Computed values

Calculations on GaNiLi2 (F-43m) (compare: mixture) with RPBE against the same mixture relaxed again yield a RPBE formation energy with respect to the mixture of competing phases of -6 meV atom⁻¹.